{"formula": "MgSnF₄", "sg": "Cmc2₁", "xc": "r2SCAN", "B/G": 1.61, "P-wave velocity VP [km/s]": 4.29, "transverse wave speed cT [km/s]": 2.50, "mean sound velocity vm [km/s]": 2.77, "θD [K]": 343, "minimum phonon thermal conductivity [W/m·K]": 0.89}
{"formula": "PrSi₂", "sg": "I4₁/amd", "xc": "r2SCAN", "V/N [Å³ per atom]": 21.2}
{"formula": "Sr₂ZrO₄", "sg": "Pbam", "xc": "r2SCAN", "mean Bader atomic volume of strontium [Å³]": 16.4, "mean Bader atomic volume of zirconium [Å³]": 10.5, "mean Bader atomic volume of oxygen [Å³]": 15.4}
{"formula": "Pr(SO4)Cl", "sg": "P21/c", "xc": "r2SCAN", "energy spacing of the two uppermost valence bands [eV]": 0.00}